Simulation summary

| crystal | space group | theory | result |
|---|---|---|---|
| ZrAuZn$_2$ | Fm-3m | SCAN+rVV10 | volume 15.9 Å³/atom |
| SrZn$_2$AlSi | I4mm | DFT-PBEsol | resistivity at 300 K 14.8 μΩ cm |
| Pt$_2$Pd$_2$Co$_3$Ni | C2/m | DFT-PBEsol | density of states within about 0.4 eV of the Fermi level 1.267 states/eV per atom; spin polarisation near the Fermi level -63.09 %; shear modulus (Hill average) 107.1 GPa; Young's modulus (Hill average) 278.4 GPa; highest zone-centre vibration of the computed cell 266.5 cm⁻¹; largest spin moment on one atom 1.895 μB |
| Tl3BiTe4 | I4/mmm | hybrid DFT (HSE06) | volume 33.5 Å³/atom |